DFT results

| Compound | Space group | Theory | Volume [Å³ per atom] |
|---|---|---|---|
| MnMoP2 | P63/mmc | AM05 | 13.0 |